DFT results

Within r2SCAN meta-GGA, the Hf-Ni-Sn compound HfNi₆Sn (#123) is found to have a width of the photon-energy range with hyperbolic dispersion of 0.00 eV and a mean imaginary part of the interband dielectric function from 800 to 2500 nm of 47.
Within r2SCAN meta-GGA, the Ti-Ta-W compound TiTa₆W₂ (#12) is found to have a width of the photon-energy range with hyperbolic dispersion of 0.00 eV and a mean imaginary part of the interband dielectric function from 800 to 2500 nm of 43.
Within r2SCAN meta-GGA, the Sr-Mg-Ni compound SrMgNi (#71) is found to have a width of the photon-energy range with hyperbolic dispersion of 0.00 eV and a mean imaginary part of the interband dielectric function from 800 to 2500 nm of 32.
Within r2SCAN meta-GGA, Sc₂ZrNbO (scandium zirconium niobium oxide) (#123) is found to have a width of the photon-energy range with hyperbolic dispersion of 0.00 eV and a mean imaginary part of the interband dielectric function from 800 to 2500 nm of 37.
the Sr-Pt-Sn compound Sr₃Pt₃Sn (#63) was studied in r2SCAN meta-GGA, where its width of the photon-energy range with hyperbolic dispersion equals 0.00 eV and its mean imaginary part of the interband dielectric function from 800 to 2500 nm equals 27.
Within r2SCAN+rVV10, SnIrSe₃ (tin iridium selenide) (#11) is found to have a width of the photon-energy range with hyperbolic dispersion of 0.05 eV and a mean imaginary part of the interband dielectric function from 800 to 2500 nm of 10.
Within r2SCAN meta-GGA, CuZn4Ga (I4/mcm) is found to have a width of the photon-energy range with hyperbolic dispersion of 0.00 eV and a mean imaginary part of the interband dielectric function from 800 to 2500 nm of 60.
Within r2SCAN meta-GGA, NbVPt2 (P4/mmm) is found to have a width of the photon-energy range with hyperbolic dispersion of 0.00 eV and a mean imaginary part of the interband dielectric function from 800 to 2500 nm of 33.
Mo3Ni (Cmmm) was studied in r2SCAN meta-GGA, where its width of the photon-energy range with hyperbolic dispersion equals 0.00 eV and its mean imaginary part of the interband dielectric function from 800 to 2500 nm equals 47.
Within r2SCAN meta-GGA, the Ti-Pt-Cu compound TiPtCu (#107) is found to have a width of the photon-energy range with hyperbolic dispersion of 0.00 eV and a mean imaginary part of the interband dielectric function from 800 to 2500 nm of 16.
Within r2SCAN meta-GGA, the Y-Au-Zn-In compound Y₂Au₄ZnIn (#123) is found to have a width of the photon-energy range with hyperbolic dispersion of 0.00 eV and a mean imaginary part of the interband dielectric function from 800 to 2500 nm of 39.
the Ca-Y-Au compound CaY₂Au₂ (#127) was studied in r2SCAN meta-GGA, where its width of the photon-energy range with hyperbolic dispersion equals 0.00 eV and its mean imaginary part of the interband dielectric function from 800 to 2500 nm equals 37.
Within r2SCAN meta-GGA, LaCo₂B₂C (#139) is found to have a width of the photon-energy range with hyperbolic dispersion of 0.02 eV and a mean imaginary part of the interband dielectric function from 800 to 2500 nm of 29.
BaAg6In12 (R-3m) was studied in r2SCAN meta-GGA, where its width of the photon-energy range with hyperbolic dispersion equals 0.00 eV and its mean imaginary part of the interband dielectric function from 800 to 2500 nm equals 79.
Within r2SCAN meta-GGA, La₂Ga₃Ge (lanthanum gallium germanide) (#25) is found to have a width of the photon-energy range with hyperbolic dispersion of 0.00 eV and a mean imaginary part of the interband dielectric function from 800 to 2500 nm of 18.
Within r2SCAN meta-GGA, Pd12P5 (I4/m) is found to have a width of the photon-energy range with hyperbolic dispersion of 0.00 eV and a mean imaginary part of the interband dielectric function from 800 to 2500 nm of 30.
the Ti-Ta-Mo compound Ti₃Ta₂Mo₃ (#71) was studied in r2SCAN meta-GGA, where its width of the photon-energy range with hyperbolic dispersion equals 0.00 eV and its mean imaginary part of the interband dielectric function from 800 to 2500 nm equals 47.
Within r2SCAN meta-GGA, Ni2AuGe4 (R-3m) is found to have a width of the photon-energy range with hyperbolic dispersion of 0.00 eV and a mean imaginary part of the interband dielectric function from 800 to 2500 nm of 36.
the La-Au-In compound La₄AuIn₃ (#123) was studied in r2SCAN meta-GGA, where its width of the photon-energy range with hyperbolic dispersion equals 0.00 eV and its mean imaginary part of the interband dielectric function from 800 to 2500 nm equals 36.
Within r2SCAN meta-GGA, Ba2Ni4Ga3Sn (P-4m2) is found to have a width of the photon-energy range with hyperbolic dispersion of 0.00 eV and a mean imaginary part of the interband dielectric function from 800 to 2500 nm of 38.
the Sr-Mg-Ag compound SrMg₂Ag₃ (#191) was studied in r2SCAN meta-GGA, where its width of the photon-energy range with hyperbolic dispersion equals 0.00 eV and its mean imaginary part of the interband dielectric function from 800 to 2500 nm equals 33.
Sr3AgAl4 (Pmmn) was studied in r2SCAN meta-GGA, where its width of the photon-energy range with hyperbolic dispersion equals 0.18 eV and its mean imaginary part of the interband dielectric function from 800 to 2500 nm equals 23.
Within r2SCAN meta-GGA, Ti₃V₂P₃ (titanium vanadium phosphide) (#193) is found to have a width of the photon-energy range with hyperbolic dispersion of 0.00 eV and a mean imaginary part of the interband dielectric function from 800 to 2500 nm of 46.
the Y-Au-Zn-Ga compound Y₂Au₃Zn₄Ga (#115) was studied in r2SCAN meta-GGA, where its width of the photon-energy range with hyperbolic dispersion equals 0.00 eV and its mean imaginary part of the interband dielectric function from 800 to 2500 nm equals 37.
Within r2SCAN meta-GGA, the La-Ga-Al compound LaGaAl₂ (#38) is found to have a width of the photon-energy range with hyperbolic dispersion of 0.00 eV and a mean imaginary part of the interband dielectric function from 800 to 2500 nm of 37.
PtAuTe₄ (platinum gold telluride) (#12) was studied in r2SCAN+rVV10, where its width of the photon-energy range with hyperbolic dispersion equals 0.00 eV and its mean imaginary part of the interband dielectric function from 800 to 2500 nm equals 62.
PrNiZn (P-62m) was studied in r2SCAN meta-GGA, where its width of the photon-energy range with hyperbolic dispersion equals 0.00 eV and its mean imaginary part of the interband dielectric function from 800 to 2500 nm equals 46.
the V-Rh-Al compound VRh₆Al (#123) was studied in r2SCAN meta-GGA, where its width of the photon-energy range with hyperbolic dispersion equals 0.00 eV and its mean imaginary part of the interband dielectric function from 800 to 2500 nm equals 67.
Within r2SCAN meta-GGA, BaZn11Al (C2/m) is found to have a width of the photon-energy range with hyperbolic dispersion of 0.00 eV and a mean imaginary part of the interband dielectric function from 800 to 2500 nm of 67.
Ni₄InSb (nickel indium antimonide) (#63) was studied in r2SCAN meta-GGA, where its width of the photon-energy range with hyperbolic dispersion equals 0.00 eV and its mean imaginary part of the interband dielectric function from 800 to 2500 nm equals 53.
Sc5Mg2Pd2Pt (P4/mbm) was studied in r2SCAN meta-GGA, where its width of the photon-energy range with hyperbolic dispersion equals 0.00 eV and its mean imaginary part of the interband dielectric function from 800 to 2500 nm equals 40.
Within r2SCAN meta-GGA, the Sc-Mg-Rh compound Sc₅MgRh₆ (#71) is found to have a width of the photon-energy range with hyperbolic dispersion of 0.00 eV and a mean imaginary part of the interband dielectric function from 800 to 2500 nm of 43.